Calculated properties

r2SCAN+rVV10 predicts that CsBi2Cl7 [No. 65] has an absolute value of the nuclear quadrupole coupling constant of bismuth of 113 MHz and a highest nuclear quadrupole resonance frequency of bismuth of 17.7 MHz. r²SCAN predicts that Ca2Ni4ZnP3 [No. 115] has an absolute value of the nuclear quadrupole coupling constant of zinc of 0.490 MHz and a highest nuclear quadrupole resonance frequency of zinc of 0.147 MHz. r²SCAN gives CrB-type ZrAl an absolute value of the nuclear quadrupole coupling constant of aluminum of 7.30 MHz and a highest nuclear quadrupole resonance frequency of aluminum of 2.16 MHz. r²SCAN gives MgCoPd6 [No. 123] an absolute value of the nuclear quadrupole coupling constant of cobalt of 27.9 MHz and a highest nuclear quadrupole resonance frequency of cobalt of 5.97 MHz.